We ran DD-r²SCAN on a Cu dopant on a Hf site (Cu_Hf) in monoclinic hafnium oxide (net spin 2 μB at charge -1 and 1 μB at charge -2, in a metastable form at charge -1) (remark: from an extrapolated curve; such barriers missed their lab check, and real ones can be far lower) and found that its classical activation energy for electron capture at charge -1, from the CC diagram is 1.90 eV.

We ran HSE06 hybrid DFT on a S dopant on a N site (S_N) in β-silicon nitride in P6₃/m (on the N site with 3 Si neighbours at a mean 1.74 Å, net spin 1 μB at charge -2 and 0 μB at charge -3, in a metastable form at charge -2) (remark: it has rearranged away from the named sites; one charge is never the lowest (negative U); such barriers missed their lab check, and real ones can be far lower) and found that its classical activation energy for electron capture at charge -2, from the CC diagram is 0.02 eV, its Marcus electron-capture barrier, q = -2 is 0.03 eV and its E_b (Marcus), hole capture, q = -3 is 1.63 eV.

When a nitrogen–gallium divacancy (V_N–V_Ga) in gallium nitride (GaN) (net spin 1 μB at charge +1 and 0 μB at charge 0) is calculated with HISS (remark: from an extrapolated curve; such barriers missed their lab check, and real ones can be far lower), the height of the crossing point above the initial-state minimum in the configuration coordinate diagram, hole capture at q = 0 is 0.37 eV.

We ran HISS on an Os dopant on a Zr site (Os_Zr) in baddeleyite (zirconia) (net spin 3 μB at charge +1 and 2 μB at charge 0) (remark: the host also self-traps holes; such barriers missed their lab check, and real ones can be far lower) and found that its height of the crossing point above the initial-state minimum in the configuration coordinate diagram, hole capture at q = 0 is 1.51 eV and its E_b (Marcus), hole capture, q = 0 is 1.33 eV.

We ran DD-r²SCAN on a C dopant on an O site (C_O) in β-gallium oxide (on the O site with 3 Ga neighbours at a mean 1.87 Å, net spin 1 μB at charge +5 and 0 μB at charge +4) (remark: it has rearranged away from the named sites; the same atoms are lower as another defect; an unsure charge correction; one vibration describes it poorly; the host also self-traps holes; such barriers missed their lab check, and real ones can be far lower) and found that its height of the crossing point above the initial-state minimum in the configuration coordinate diagram, hole capture at q = +4 is 0.01 eV and its E_b (Marcus), hole capture, q = +4 is 0.04 eV.

When a Li–vacancy defect pair (Liᵢ–V_Si) in silicon (Si) (net spin 2 μB at charge +1 and 3 μB at charge 0) is calculated with DD-r²SCAN (remark: the spin is unsure; from an extrapolated curve; such barriers missed their lab check, and real ones can be far lower), the height of the crossing point above the initial-state minimum in the configuration coordinate diagram, hole capture at q = 0 is 0.00 eV.

We ran DD-r²SCAN on a Cl dopant on a C site (Cl_C) in 4H-silicon carbide (on the hexagonal site of C, net spin 0 μB at charge +1 and 1 μB at charge 0) (remark: the spin is unsure; a lower electronic state was found; from an extrapolated curve; such barriers missed their lab check, and real ones can be far lower) and found that its classical activation energy for electron capture at charge +1, from the CC diagram is 0.04 eV.

We ran r2SCAN meta-GGA on a vacancy–S defect pair (V_O–S_O) in quartz (silica) in P3₂21 (net spin 1 μB at charge -1 and 0 μB at charge -2, in a metastable form at charge -1) (remark: the same atoms are lower as another defect; it has rearranged away from the named sites; one vibration describes it poorly; such barriers missed their lab check, and real ones can be far lower) and found that its classical activation energy for electron capture at charge -1, from the CC diagram is 0.75 eV.

We ran HSE06 hybrid DFT on a Rh interstitial defect (Rhᵢ) in corundum (alumina) (net spin 0 μB at charge +3 and 1 μB at charge +2, in a metastable form at charge +3) (remark: from an extrapolated curve; such barriers missed their lab check, and real ones can be far lower) and found that its classical activation energy for electron capture at charge +3, from the CC diagram is 1.87 eV.

When a P dopant on an O site (P_O) in monoclinic IGZO (InGaZnO₄) in P2/m (with its cations ordered, on the O site with 3 In + 1 Zn neighbours at a mean 2.12 Å, net spin 1 μB at charge +4 and 0 μB at charge +3) is calculated with HSE06 hybrid DFT (remark: it has rearranged away from the named sites; one charge is never the lowest (negative U); an unsure charge correction; one vibration describes it poorly; such barriers missed their lab check, and real ones can be far lower), the height of the crossing point above the initial-state minimum in the configuration coordinate diagram, hole capture at q = +3 is 0.14 eV.